{"formula": "Cs5CuSb2", "sg": "R-3m", "case": "neutral Sb antisite on the Cu site, 32 atoms per supercell, pure elements as reference", "xc": "optPBE-vdW", "remark": "doubtful: it includes the strain energy of another functional's geometry", "defect formation energy [eV]": -0.1}
{"formula": "GeLaPtSi", "sg": "P21/m", "case": "Pb at the Ge position, 1 out of 8", "xc": "DFT-r2SCAN", "density of states N(E) averaged over approximately E_F ± 0.4 eV [states/eV per atom]": 0.341}
{"formula": "In5Ga3Se8", "sg": "Pm", "case": "neutral Se vacancy (site 8 of 8), 32-atom cell", "xc": "TM", "theoretical largest gap near E_F [eV]": 0.499, "theoretical energy gap between occupied and unoccupied states [eV]": 0.499}
{"formula": "BiCaCu", "sg": "F-43m", "xc": "DFT-PBEsol", "lattice parameter a [Å]": 6.578, "ρ [g/cc]": 7.296, "mean distance to the closest neighbouring atom [Å]": 2.848, "separation of the closest pair of atoms [Å]": 2.848}
{"formula": "GaPd6Zr", "sg": "P4/mmm", "case": "neutral Pd antisite on the Ga site, simulation box of 32 atoms", "xc": "r2SCAN+D3(BJ)-ATM", "density of states N(E) averaged over approximately E_F ± 0.4 eV [states/eV per atom]": 0.562}
{"formula": "Al2NiRu2Ti", "sg": "P4mm", "xc": "LAK", "density of states N(E) averaged over approximately E_F ± 0.4 eV [states/eV per atom]": 0.345}
{"formula": "(010)-oriented Ca3Ga2Ge2 surface", "sg": "Immm", "case": "d_slab = 4.4 Å", "xc": "DFT-r2SCAN", "density of states N(E) averaged over approximately E_F ± 0.2 eV [states/eV per atom]": 0.743}
{"formula": "AuBiSn", "sg": "P3m1", "xc": "OFR2", "density of states N(E) averaged over approximately E_F ± 0.2 eV [states/eV per atom]": 0.475, "⟨v_F⟩ [10⁵ m/s]": 10.61}
{"formula": "PdTe6V2", "sg": "C2/m", "xc": "r2SCAN+D3(BJ)", "average interlayer spacing [Å]": 6.004}
{"formula": "AuCu3-type UPb3", "sg": "Pm-3m", "case": "(111) surface, 10.9 Å film", "xc": "optPBE-vdW", "remark": "not the ground state; doubtful: the cell isn't fully relaxed", "work function Φ [eV]": 3.9}
{"formula": "Hg4SSe2Te", "sg": "I-42m", "case": "neutral vacant S site, simulation box of 32 atoms", "xc": "vdW-DF3-opt2", "theoretical energy gap between occupied and unoccupied states [eV]": 0.000}
{"formula": "B2 AlPt", "xc": "v2-sregTM", "imaginary refractive index (193 nm)": 1.671}
{"formula": "B3Fe7", "sg": "P63mc", "xc": "PBEsol+DMFT", "long-time d-shell moment in the paramagnet (maximum over sites) [μ_B]": 0.844, "maximum instantaneous local moment of a d shell [μ_B]": 1.937}
{"formula": "(110)-oriented AlRu2Ti surface", "sg": "P4/mmm", "case": "d_slab = 8.5 Å", "xc": "DFT-r2SCAN", "work function Φ [eV]": 4.6}
{"formula": "gold(III) phosphate", "sg": "C2/c", "case": "Ge at the Au position, 1 out of 6", "xc": "DFT-HSE06", "lattice parameter a [Å]": 7.775, "lattice constant b [Å]": 5.878, "cell length c [Å]": 7.701, "average bond length at the dopant site (4 nearest neighbors) [Å]": 1.784, "ΔV_atom/V_atom [%]": -1.214}
{"formula": "HfZr2N", "sg": "Cmc21", "xc": "DFT-PBEsol", "theoretical band gap E_g [eV]": 0.0}
{"formula": "Ba2S2Se2Ta", "sg": "I4/mmm", "case": "neutral S antisite on the Se site, 35 atoms per supercell, pure elements as reference", "xc": "PET-OMat-S (machine-learned potential)", "defect formation energy [eV]": -0.1}
{"formula": "MgCd6Se6Te", "sg": "R3m", "case": "neutral Cd vacancy (site 6 of 6), 42-atom cell, from the pure elements", "xc": "MACE-MPA-0 (machine-learned potential)", "defect formation energy [eV]": 2.2}
{"formula": "(10-10)-oriented NiPt5 surface", "sg": "P-62m", "case": "d_slab = 12.2 Å", "xc": "HISS", "net spin moment [μB per atom]": 0.6}
{"formula": "Fe6Ti7", "sg": "R-3m", "xc": "DFT-PBEsol", "density of states N(E) averaged over approximately E_F ± 0.4 eV [states/eV per atom]": 1.094, "spin polarization around the Fermi energy [%]": -2.37, "maximum local spin moment [μ_B]": 1.268}
{"formula": "(010)-oriented CuLa2Sn6 surface", "sg": "Amm2", "case": "d_slab = 6.7 Å", "xc": "HISS", "work function Φ [eV]": 4.1}
{"formula": "AlCa2GaIr2", "sg": "C2/c", "case": "Au at the Ir position, 1 out of 8", "xc": "DFT-HSE06", "remark": "doubtful", "substitutional energy [eV]": -0.1}
{"formula": "Hf3S3Se5Zr", "sg": "P1", "case": "Br at the Se position (site 1 of 5), 1 out of 10", "xc": "SevenNet-0+D3(BJ) (machine-learned potential)", "substitutional energy [eV]": -0.5}
{"formula": "Pt9AlSn2", "sg": "P4/mmm", "case": "neutral Al-on-Sn antisite, 24-atom cell, from the pure elements", "xc": "DFT-HSE06", "remark": "doubtful: it includes the strain energy of another functional's geometry", "defect formation energy [eV]": -0.9}